Simulation summary

According to DFT-PBEsol, Sr$_2$VMnO$_6$ (P4/mmm) has an electronic density of states near the Fermi level (within about 0.2 eV) of 0.214 states/eV per atom, a spin polarization near E$_F$ of -25.15 % and a highest spin moment of any atom of 2.745 μB.
At the DFT (LDA) level, an atomically thin sheet of Ge$_2$SSe (strained +2.4% along both in-plane axes) (remark: doubtful) shows an ionization potential of 5.17 eV.
According to DFT-r2SCAN, SnSi$_3$O$_8$ (C2/m) (ordered, space group Cm) has a ρ$_{calc}$ of 5.191 g/cc, a mean nearest-neighbor separation of 1.800 angstrom, a lattice parameter a of 8.612 angstrom, a b lattice parameter of 5.654 angstrom, a unit-cell edge length c of 9.583 angstrom and a lattice angle β of the conventional cell of 114.8 degrees.
At the PET-MAD-S 1.6 (machine-learned potential) level, C16 Zr$_2$Ni (I4/mcm) ([100] axis strained uniaxially by -1.5%) shows a ΔE vs. the undeformed cell of 0.354 meV atom⁻¹ and a uniaxial stress (+ tensile, − compressive) of -0.509 GPa.
According to DFT (LDA), Al$_2$NP (P$\bar{6}$m2) has a formation energy from the elements of -0.05 eV per atom.
At the DFT-PBEsol level, InSc$_3$O$_6$ (Cm) shows a calculated direct gap E$_g$,dir of 3.515 eV.
According to PBE+U, MnSiO$_3$ (C2/c) has a lattice parameter a of 10.23 angstrom, a b lattice parameter of 9.271 angstrom, a unit-cell edge length c of 5.460 angstrom and a lattice angle β of the conventional cell of 110.7 degrees.
According to DFT-PBEsol, Fe$_2$Co$_3$Pt (Cmmm) (under biaxial strain of -0.8% in the (100) plane) has a calculated E$_g$ of 0.00 eV.